BiPtSbO6 in P-31c; DFT-r2SCAN; quadrupole coupling size (Sb) 92.7 MHz; highest NQR line (Sb) 27.8 MHz; field gradient Vzz (O) -12.8 ×10²¹ V/m²; field gradient's asymmetry (O) 0.39; quadrupole coupling size (O) 7.95 MHz; highest NQR line (O) 2.32 MHz
tetragonal KNa2Mg2H7 in I4/mmm; r2SCAN+rVV10; quadrupole coupling size (Na) 1.95 MHz; highest NQR line (Na) 0.976 MHz; field gradient Vzz (Mg) 0.021 ×10²¹ V/m²; field gradient's asymmetry (Mg) 0.00; quadrupole coupling size (Mg) 0.100 MHz; highest NQR line (Mg) 0.030 MHz
orthorhombic Mg2NiCuGa4 in Amm2; DFT-r2SCAN; quadrupole coupling size (Cu) 6.36 MHz; highest NQR line (Cu) 3.45 MHz
Nb4CoGe in P4/mcc; DFT-r2SCAN; quadrupole coupling size (Co) 46.6 MHz; highest NQR line (Co) 9.98 MHz; field gradient Vzz (Ge) 11.4 ×10²¹ V/m²; field gradient's asymmetry (Ge) 0.00; quadrupole coupling size (Ge) 53.9 MHz; highest NQR line (Ge) 8.98 MHz
tetragonal LuRu2Si2 in I4/mmm; DFT-r2SCAN; quadrupole coupling size (Ru) 70.0 MHz; highest NQR line (Ru) 21.0 MHz; field gradient Vzz (Si) 1.73 ×10²¹ V/m²; field gradient's asymmetry (Si) 0.00
BaMgCuAs2 in I-4m2; DFT-r2SCAN; quadrupole coupling size (Mg) 1.73 MHz; highest NQR line (Mg) 0.519 MHz; field gradient Vzz (Cu) -0.29 ×10²¹ V/m²; field gradient's asymmetry (Cu) 0.00; quadrupole coupling size (Cu) 1.56 MHz; highest NQR line (Cu) 0.780 MHz
tetragonal Ti9InGa2 in P4/mmm; DFT-r2SCAN; quadrupole coupling size (Ga) 3.26 MHz; highest NQR line (Ga) 1.63 MHz
Cr2FeZnN in P4/mmm; DFT-r2SCAN; quadrupole coupling size (N) 0.648 MHz; highest NQR line (N) 0.486 MHz
monoclinic KNaZnS2 in C2/c; r2SCAN+rVV10; quadrupole coupling size (Na) 1.83 MHz; highest NQR line (Na) 0.956 MHz; field gradient Vzz (Zn) -3.11 ×10²¹ V/m²; field gradient's asymmetry (Zn) 0.13; quadrupole coupling size (Zn) 9.19 MHz; highest NQR line (Zn) 2.75 MHz
Ti2NbRu3 in P4/mmm; DFT-r2SCAN; quadrupole coupling size (Nb) 13.6 MHz; highest NQR line (Nb) 2.26 MHz
C24H34O2S2 in P-1; r2SCAN+rVV10; quadrupole coupling size (S) 26.6 MHz; highest NQR line (S) 13.9 MHz
tetragonal NbPd2Cu in I4/mmm; DFT-r2SCAN; quadrupole coupling size (Pd) 18.5 MHz; highest NQR line (Pd) 5.54 MHz; field gradient Vzz (Cu) -1.11 ×10²¹ V/m²; field gradient's asymmetry (Cu) 0.00; quadrupole coupling size (Cu) 5.93 MHz; highest NQR line (Cu) 2.96 MHz
rhombohedral La8AsTe4S3 in R-3m; r2SCAN+rVV10; quadrupole coupling size (S) 0.454 MHz; highest NQR line (S) 0.238 MHz
monoclinic RbNaAgBi in P21/m; r2SCAN+rVV10; quadrupole coupling size (Na) 1.38 MHz; highest NQR line (Na) 0.689 MHz; field gradient Vzz (Ag) -18.0 ×10²¹ V/m²; field gradient's asymmetry (Ag) 0.41; field gradient Vzz (Bi) 23.4 ×10²¹ V/m²; field gradient's asymmetry (Bi) 0.77
NaAsP2O8 in C2/m; DFT-r2SCAN; quadrupole coupling size (As) 21.3 MHz; highest NQR line (As) 10.7 MHz; field gradient Vzz (P) -5.93 ×10²¹ V/m²; field gradient's asymmetry (P) 0.15
tetragonal CuMgFeF6 in P42nm; r2SCAN+U; quadrupole coupling size (Mg) 6.06 MHz; highest NQR line (Mg) 1.67 MHz; field gradient Vzz (Fe) 13.8 ×10²¹ V/m²; field gradient's asymmetry (Fe) 0.07
trigonal NaCaRhCl6 in P-31c; r2SCAN+rVV10; quadrupole coupling size (Cl) 36.4 MHz; highest NQR line (Cl) 18.6 MHz
PrCuO2 in R-3m; DFT-r2SCAN; quadrupole coupling size (O) 3.04 MHz; highest NQR line (O) 0.911 MHz
triclinic C10H6Cl4GaNSe2 in P-1; r2SCAN+rVV10; quadrupole coupling size (Ga) 8.01 MHz; highest NQR line (Ga) 4.10 MHz
rhombohedral LaGaN in R-3m; DFT-r2SCAN; quadrupole coupling size (Ga) 10.1 MHz; highest NQR line (Ga) 5.06 MHz; field gradient Vzz (N) 3.24 ×10²¹ V/m²; field gradient's asymmetry (N) 0.00; quadrupole coupling size (N) 1.60 MHz; highest NQR line (N) 1.20 MHz
rhombohedral CdHf(BO3)2 in R-3; DFT-r2SCAN; quadrupole coupling size (O) 3.70 MHz; highest NQR line (O) 1.02 MHz
hexagonal HfTiCSb in P63mc; DFT-r2SCAN; quadrupole coupling size (Sb) 276 MHz; highest NQR line (Sb) 82.9 MHz
Sc2Pd5Al in Pbam; DFT-r2SCAN; quadrupole coupling size (Al) 5.40 MHz; highest NQR line (Al) 1.49 MHz
orthorhombic BaCaGe4 in Immm; DFT-r2SCAN; quadrupole coupling size (Ca) 1.67 MHz; highest NQR line (Ca) 0.330 MHz; field gradient Vzz (Ge) 7.60 ×10²¹ V/m²; field gradient's asymmetry (Ge) 0.73; quadrupole coupling size (Ge) 36.0 MHz; highest NQR line (Ge) 5.73 MHz